Computed values

Crystal	Symmetry	Functional	ε2^inter(0.5 eV)	ε2^inter(0.75 eV)	ε2^inter(1 eV)	ε2^inter(1.25 eV)	ε2^inter(1.5 eV)	ε2^inter(2 eV)
SrMg3Ir	P4/nmm	DFT-r2SCAN	8.1	8.8	7.7	5.6	5.1	13